At the DFT (r2SCAN) level, Ca6Ga2O (P21/c, #14) shows a calculated band gap of 0.00 eV.

At the r²SCAN+rVV10 level, Cs2UCd2As4 (C2/m, #12) shows a sizes of spin moments (with spin-orbit coupling, U) of 0.16 μB.

According to DFT (r2SCAN), SrRhCu2 (R-3m) has an interband ε2 (0.5 eV) of 9.9, an interband ε2 (0.75 eV) of 21, an interband ε2 (1 eV) of 20, an interband ε2 (1.25 eV) of 18, an interband ε2 (1.5 eV) of 19 and an interband ε2 (2 eV) of 18.

At the DFT (r2SCAN) level, Fr2NaYbF6 (Fm-3m, #225) shows a sizes of spin moments (with spin-orbit coupling, Yb) of 0.88 μB and a net spin moment (with spin-orbit coupling) of 0.92 μB per formula unit.